{"compound": "initially bare Ru(10-10), after adsorbing 1.1 Cl per nm²", "system": "0.92 nm² cell", "method": "r2SCAN+rVV10", "remark": "from a provisional projection; its electronic state is in doubt; r2SCAN+rVV10's magnetism here may be an artefact", "mean ICOHP in the starting surface of the ruthenium–ruthenium back bonds that remain intact, surface Ru subsequently bonded to 1 added Cl [eV]": -1.64, "final-state average ICOHP of the unbroken back bonds to Ru of surface Ru atoms having 1 added Cl neighbors [eV]": -1.55}